DFT results

Na2In4ICl5 in C2/m by DFT (PBEsol) → CBM effective mass 0.40 mₑ
TlLu3C in Pm-3m, no. 221 by PET-OMAD-S (machine-learned potential) (remark: without LO-TO splitting) → ω_max(Γ) 389 cm^-1
SnPbZnMgS4 in P2/m, no. 10 by DFT (PBEsol) (remark: without LO-TO splitting) → ω_max(Γ) 260 cm^-1
BiYK2S4 in P2/m, no. 10 by r2SCAN meta-GGA → mean clamped-ion dielectric constant 5.472, direction-averaged n(0) 2.339
ZnCdMg2Se4 in P-42m, no. 111 by MGGAC → CBM effective mass 0.21 mₑ
Sn3GaSr in I4mm, no. 107 by PET-OMAD-S (machine-learned potential) (remark: doubtful: this method may have relaxed the cell to another structure than the given one) → lowest ω_opt(Γ) (< 0 if imaginary) 36.00 cm^-1
Ca2Ba2IBr7 in Cm, no. 8 by HSE06+D3(BJ) (remark: without LO-TO splitting) → ω_max(Γ) 210 cm^-1
CaAgSeI in R-3m by SevenNet-0+D3(BJ) (machine-learned potential) → volume per atom 28 Å3/atom